DFT results

| compound | symmetry | case | measured | functional | remark | result |
|---|---|---|---|---|---|---|
| Rb3S2F | P63/m, #176 | - | - | r2SCAN+rVV10 | - | incompressibility 22 GPa |
| NiHf2O6 | P2/c, #13 | - | - | r2SCAN+U | - | density 9.10 g cm⁻³; decomposition energy ΔEd (compound minus competing phases) 158 meV atom⁻¹ |
| Mo3N4 | Pbcn, #60 | - | - | DFT-r2SCAN | - | heat of formation -0.56 eV per atom |
| Ge3As6S | P21/m, #11 | - | - | r2SCAN+rVV10 | - | cell volume per atom 25.4 Å³/atom |
| Ca3Sb | P42/n, #86 | - | - | DFT-r2SCAN | the magnetic order is undecided | net magnetic moment μ 0.04 μB per atom |
| Ag2ZnPtS4 | P1, #1 | - | - | r2SCAN+rVV10 | - | density 6.74 g cm⁻³; decomposition energy ΔEd (compound minus competing phases) 47 meV atom⁻¹; atomisation energy per atom 3.71 eV per atom; density of states at the Fermi level 0.10 per eV per atom |
| FeP3N6 | Pna21, #33 | - | - | r2SCAN+rVV10 | - | cell volume per atom 11.0 Å³/atom |
| Gd2RuO5 | C2 | - | - | DFT-r2SCAN | - | net magnetic moment μ 0.00 μB per atom |
| BaTa2Se2S2 | Pmm2, #25 | - | - | r2SCAN+rVV10 | - | incompressibility 77 GPa |
| ZnRu2O5 | Pmn21, #31 | - | - | DFT-r2SCAN | - | site magnetic moment (max.) 1.02 μ_B; net magnetization 0.00 T; absolute DOS spin polarization at EF 0.00 % |
| LiHf4As3 | P-31m, #162 | - | - | DFT-r2SCAN | - | heat of formation -0.81 eV per atom |
| Nb3Fe8Zn | P3m1, #156 | - | - | PBEsol+DMFT at 600 K with a fixed double counting, paramagnetic | - | paramagnetic DMFT band gap 0.0 eV; highest DMFT-calculated instantaneous local moment along the quantization axis 2.66 μ_B; maximum persistent local magnetic moment along one axis in the paramagnetic state (DMFT) 2.33 μ_B |
| Co2Ga2Al | P-3m1, #164 | - | - | DFT-r2SCAN | - | modulus of rigidity 78 GPa; Young's modulus (Y) 193 GPa |
| NiGeWO6 | P42nm | - | - | r2SCAN+U | - | density 7.38 g cm⁻³; decomposition energy ΔEd (compound minus competing phases) 54 meV atom⁻¹ |
| TaVS6 | P-1 | double counting: fixed, bands: pbesol, kelvin: 600 | - | PBEsol+DMFT at 600 K with a fixed double counting, paramagnetic | - | paramagnetic DMFT band gap 0.0 eV; effective mass enhancement from dynamical mean-field theory 1.33; DMFT electronic specific heat coefficient per formula unit 11.7 mJ/(mol K²); maximum persistent local magnetic moment along one axis in the paramagnetic state (DMFT) 0.46 μ_B; highest DMFT-calculated instantaneous local moment along the quantization axis 1.83 μ_B |
| ZnBe2N2 | R3m | - | - | DFT-r2SCAN | - | cell volume per atom 8.2 Å³/atom |
| CuZnIn | Imma, #74 | - | - | r2SCAN+rVV10 | - | net magnetic moment μ 0.00 μB per atom |
| TaB6 | R-3m | no spin | - | DFT-r2SCAN | - | heat of formation -0.19 eV per atom |
| VMn2 | I4/mmm, #139 | double counting: fixed, bands: pbesol, kelvin: 600 | - | PBEsol+DMFT at 600 K with a fixed double counting | - | spectral weight on magnetic ions normalised to the total at the poorer edge of the DMFT energy gap, assigned 0 if there is no gap or a broad band sets it 0.00 % |
| InAlN2 | Pca21 | - | Al0.5In0.5N (alloy, wurtzite, P63mc): optical gap 2.56 eV (film, sputtered on sapphire, degenerate n-type 10^20-10^21 cm-3, Burstein-Moss shifted) | DFT-r2SCAN | - | calculated direct band gap 1.98 eV |
| CsPtAg | P42/mmc | - | - | DFT-r2SCAN | - | heat of formation 0.54 eV per atom |
| BaMn3Se4 | Ama2 | - | - | DFT-r2SCAN | - | cell volume per atom 27.9 Å³/atom |
| Ag2HfGeO5 | Pna21, #33 | - | - | DFT-r2SCAN | - | cell volume per atom 13.3 Å³/atom |
| oldhamite (CaS) | - | - | cohesive energy 4.85 eV per atom (rock-salt) | diffusion Monte Carlo on cohesion (with LDA's fixed nodes) | - | E_coh (DMC) 4.84 eV per atom |